Calculated properties

formula, symmetry, case, method, V/N [Å³ per atom]
Nb3Ru2Al7, Fmmm, "(100) biaxial strain, ε = -1%", r2SCAN, 15.2